DFT results

According to PET-MAD-S 1.6 (machine-learned potential), Sr4Po3S [Pm-3m] has a formation enthalpy of -1.86 eV/atom.

According to PBEsol, ZnCd3STe3 [R3m] (remark: doubtful: the gap is so narrow that the bands may be inverted) has a hole effective mass (harmonic mean over directions) of 0.126 m_0.